Simulation summary

We ran PBEsol on BaO$_6$SrZr$_2$ [Imm2, #44] and found that its mean distance from Ba to its 5 nearest neighbours is 2.770 Å. When BaBiPbS$_6$Sb [Cm, #8] is calculated with PBE, the mean distance from Ba to its 5 nearest neighbours is 3.215 Å and the mean distance from Pb to its 5 nearest neighbours is 2.974 Å.